Computed values

Compound	Space group	System	Method	Result	expt.
tetragonal AlTlSi$_{2}$S$_{6}$	I4/mcm	-	r²SCAN+rVV10, from the elastic constants	v$_{L}$ (polycrystal) 3.55 km/s; S-wave velocity V$_{S}$ of the polycrystalline aggregate 2.03 km/s; Θ$_{D}$ (elastic) 209 K	-
rhombohedral ZrScF$_{6}$	R-3m	-	r²SCAN	formation energy from the elements -3.93 eV per atom	-
monoclinic U$_{2}$ScLiO$_{8}$	C2/m	-	r²SCAN	net magnetization 0.00 Bohr magnetons per atom	-
orthorhombic GaTeBr	Pnnm	-	DD-r²SCANH with spin-orbit coupling	E$_{g}$^dir − E$_{g}$ (DD-r2SCANH) 0.00 eV	-
tetragonal IrNi$_{2}$Mn	P4/mmm	-	r²SCAN	formation energy from the elements -0.17 eV per atom	-
NaNi2O4	C2/m	double counting: following, kelvin: 600	PBEsol+DMFT at 600 K with no U on the anions, paramagnetic	DMFT spectral gap in the paramagnetic state 0.0 eV; mass enhancement m*/m from DFT+DMFT 1.6; electronic specific heat coefficient γ per formula unit from dynamical mean-field theory 22.4 mJ/(mol K²); DMFT long-time local moment along one axis in the paramagnetic state, maximum over sites 0.4 μ_B; maximum instantaneous local moment along a single axis (DMFT) 1.24 μ_B	-
tetragonal bismuth oxybromide	-	-	r²SCAN+D4	net magnetization 0.00 Bohr magnetons per atom	-
tetragonal Nd$_{4}$O$_{5}$Te	I-4	-	GGA-PBE	formation energy from the elements -3.00 eV per atom	-
orthorhombic Ni$_{5}$LaSi$_{3}$	Cmcm	-	r²SCAN	calculated band gap 0.00 eV	-
cubic YAgCs$_{2}$Cl$_{6}$	Fm-3m	-	r²SCAN	volume 30.8 Å3/atom	-
tetragonal iron(II) chromate (FeCrO$_{4}$)	I-4	-	r²SCAN+U	calculated minimum direct band gap 0.25 eV	-
hexagonal FeMn$_{2}$Lu$_{6}$	P-62m	-	r²SCAN	volume 23.7 Å3/atom	-
tetragonal Ag$_{2}$CsI$_{2}$Cl	P4/mmm	-	r²SCAN+rVV10	density ρ 5.18 g cm⁻³; energy relative to competing phases 100 meV/atom; atomisation energy per atom 2.75 eV per atom	-
Na2BaSnS4	I-42m	-	r²SCAN+rVV10	density ρ 3.42 g cm⁻³; atomisation energy per atom 3.94 eV per atom	Na2BaSnS4 (tetragonal, I-42d): density 3.498 g/cm³ (single crystal, calculated from X-ray cell)
cubic Ru$_{3}$NbB	Pm-3m	-	r²SCAN	B$_{0}$ 284 GPa	-
orthorhombic BSF	Amm2	-	rev-vdW-DF2	density ρ 1.96 g cm⁻³; energy relative to competing phases 51 meV/atom	-
Ra2BaTeS2	P-3m1	-	r²SCAN+rVV10	volume 38.0 Å3/atom	-
Rb5Sb4	C2/m	-	r²SCAN+rVV10	net magnetization 0.00 Bohr magnetons per atom	-
Y2As	P-3m1	-	GGA-PBE	calculated band gap 0.00 eV	-
tetragonal Ir$_{2}$KSi$_{2}$	I4/mmm	-	r²SCAN	shear modulus G 58 GPa; Young's modulus 131 GPa	-
orthorhombic Y$_{2}$CaS$_{4}$	Pnma	-	r²SCANh	net magnetization 0.00 Bohr magnetons per atom	-
orthorhombic OsMn$_{2}$	Cmcm	-	r²SCAN	highest magnetic moment on any atom 3.42 μ_B; spontaneous magnetization 0.00 T; absolute DOS spin polarization at E$_{F}$ 0.0 %; energy change from FM to the most stable non-FM ordering -298.8 meV per magnetic atom	-
rhombohedral Fe$_{8}$O$_{9}$	R-3	-	r²SCAN+U	net magnetization 0.00 Bohr magnetons per atom	-
cubic zinc hexafluorozirconate (ZnZrF$_{6}$)	Fm-3m	-	r²SCAN	density ρ 3.44 g cm⁻³; energy relative to competing phases 19 meV/atom; atomisation energy per atom 5.04 eV per atom	-
tetragonal CrMnCdO$_{4}$	P4$_{1}$22	-	r²SCAN+U	density ρ 5.77 g cm⁻³; energy relative to competing phases 19 meV/atom	-
trigonal ZrGa$_{2}$S$_{4}$	P3m1	-	r²SCAN+rVV10	calculated band gap 0.65 eV	-
orthorhombic IrFeP	Pnma	-	r²SCAN	net magnetization 0.77 Bohr magnetons per atom	-
orthorhombic Y$_{3}$O$_{3}$BrCl$_{2}$	Cmme	-	r²SCAN+D4	volume 18.5 Å3/atom	-
TlF3	Pnma	-	PET-OMAD, Reuss's bound at 300 K (on a structure that the potential relaxed and DFT didn't)	Reuss-averaged bulk modulus B$_{R}$ at room temperature (ML potential) 48 GPa	-
rhombohedral Be$_{9}$Ni$_{8}$Lu$_{2}$	R-3m	-	r²SCAN	B$_{0}$ 150 GPa	-
TcPt	P-6m2	-	r²SCAN	density ρ 16.65 g cm⁻³; atomisation energy per atom 6.04 eV per atom; density of states at the Fermi level 0.99 per eV per atom	-
cubic SnRhCoZr	F-43m	-	r²SCAN	highest magnetic moment on any atom 1.68 μ_B; spontaneous magnetization 0.35 T; absolute DOS spin polarization at E$_{F}$ 100 %; energy change from FM to the most stable non-FM ordering 28.4 meV per magnetic atom	-